DFT-HSE06 gives Au on the C site in 4H-carborundum (on the 2b site with 4 Si neighbours at a mean 1.88 Å) a nearest-neighbour Au–Si distance, charge state +3 of 2.31 Å, a distance of the Au atom from the lattice site, charge +3 of 0.01 Å, a nearest-neighbour Au–Si distance, charge state +2 of 2.28 Å, a distance of the Au atom from the lattice site, charge +2 of 0.13 Å, a nearest-neighbour Au–Si distance, charge state +1 of 2.24 Å and a distance of the Au atom from the lattice site, charge +1 of 0.19 Å.